Computed values

LiFePO4 in Cmcm, Ga substituting for Fe, 1 in 4 / HSE06 / calculated gap between filled and empty levels: 0.497 eV / net spin moment of the cell: 11 μB / largest spin moment on one atom: 3.422 μB
ScTlIn₂Cl₆ in No. 146, point defect Mg_Tl, 1/4 substitution / DD-r²SCANH / calculated gap between filled and empty levels: 2.605 eV / net spin moment of the cell: 1 μB / largest spin moment on one atom: 0.228 μB
MnCl2Br2 in P-1 / GAM / calculated gap between filled and empty levels: 0.071 eV
stannite Cu₂ZnSnS₄, point defect Ta_Zn, 1/4 substitution / vdW-DF-cx / calculated gap between filled and empty levels: 0.000 eV
Fr₂PoCl₄Br₂ in No. 139, point defect V_Br[0], supercell size: 36 atoms / HSE06 / calculated gap between filled and empty levels: 1.588 eV / net spin moment of the cell: 1 μB / largest spin moment on one atom: 0.342 μB
Ga₆NP₃As₂ in No. 1, point defect Te_P (site 1 of 3), 1/6 substitution / WC / calculated gap between filled and empty levels: 0.000 eV
Cu₂ZnSnSSe₃ in No. 1, point defect Pb_Sn, 1/4 substitution / HSE12 / calculated gap between filled and empty levels: 0.689 eV
InAlPSb in No. 8, point defect V_P[0] (site 2 of 4), supercell size: 32 atoms / LDA / calculated gap between filled and empty levels: 0.000 eV
wolframite-type ScTaO₄, point defect Lu_Ta, with 12.5% lutetium / DD-RSH-CAM / calculated gap between filled and empty levels: 3.501 eV / net spin moment of the cell: 2 μB / largest spin moment on one atom: 0.848 μB
Ca₃Cu₂Zn₂P₄ in No. 164 / r2SCAN / calculated gap between filled and empty levels: 0.184 eV
NaBaGaF₆ in No. 149, point defect Fᵢ[0], supercell size: 27 atoms / RS-DDH / calculated gap between filled and empty levels: 7.330 eV / net spin moment of the cell: 1 μB / largest spin moment on one atom: 0.708 μB
AgCuHgGeSe₄ in No. 82 / LDA / calculated gap between filled and empty levels: 0.000 eV
Hg₂ZnSeTe₂ in No. 156, point defect V_Se[0], supercell size: 24 atoms / optB88-vdW / calculated gap between filled and empty levels: 0.017 eV
Ga₅Al₂P₄Sb₃ in No. 8, point defect Ge_Sb (site 2 of 3), 1/9 substitution / B1WC / calculated gap between filled and empty levels: 0.000 eV
In2GaAlP4 in Pm, neutral Al vacancy (site 2 of 2), 32-atom cell / HSE06 / calculated gap between filled and empty levels: 0.000 eV
chalcopyrite CuInTe₂, point defect W_In, 1/8 substitution / r²SCAN+rVV10 / calculated gap between filled and empty levels: 0.061 eV
double perovskite Ba₂CoReO₆, point defect Tc_Re, 1/4 substitution / r²SCAN+rVV10 (remark: not the ground state) / calculated gap between filled and empty levels: 0.000 eV
CuF₃ in No. 182 / PBEsol / calculated gap between filled and empty levels: 0.000 eV
ZrTi2H4 in Fd-3m / HSE06 / calculated gap between filled and empty levels: 0.076 eV
TiSnPt₂S₈ in No. 156, point defect As_S (site 5 of 8), 1/32 substitution / HSE06 / calculated gap between filled and empty levels: 0.000 eV
AgAlSiTe₄ in No. 82, point defect Liᵢ[0], supercell size: 35 atoms / HSE06 / calculated gap between filled and empty levels: 0.000 eV
Pb₂CdSSe₂ in No. 44, point defect Cdᵢ[0], supercell size: 30 atoms / PBEsol / calculated gap between filled and empty levels: 0.000 eV
YCu4In in F-43m, Ga substituting for In, 1 in 4 / LDA+SOC / calculated gap between filled and empty levels: 0.000 eV
H2FePO5 in C2/c, Ni substituting for Fe, 1 in 4 / PBEsol+U (remark: not the ground state) / calculated gap between filled and empty levels: 0.726 eV